compound	case	theory	remark	conduction band minimum at M relative to the top vacuum level [eV]	contribution of layer 1 from the bottom to the conduction band minimum [%]	contribution of layer 2 from the bottom to the conduction band minimum [%]	contribution of layer 3 from the bottom to the conduction band minimum [%]	contribution of layer 4 from the bottom to the conduction band minimum [%]	contribution of layer 5 from the bottom to the conduction band minimum [%]
5-layer stack of BN in Ab Ca Ab Ba Ab stacking	atomic planes listed from the bottom, A/B/C for anions and a/b/c for cations	rev-vdW-DF2 with spin-orbit coupling	not checked against measurements	-1.798	2	11	32	42	13